First-principles data

compound	case	theory	remark	EB(Ga 2p) − ⟨EB(Ga 2p, defect-free film)⟩ [eV]
InGaZnO4 in a low-density amorphous state at 5.53 g/cm³	Ga atom (with a share of the trapped electrons; neighbours O at 1.81, 1.91 and 1.96 Å; nearest metal In at 2.60 Å; 1.54 Å from the defect) at an O vacancy (charge 0; the missing O was bonded to 1 In and 2 Ga; nearest metals Ga at 1.5 Å, In at 1.7 Å, Ga at 2.5 Å, Zn at 3.3 Å and In at 3.4 Å)	LAK ΔSCF on r²SCAN geometries	not checked against measurements; a learned potential made the glass	-0.90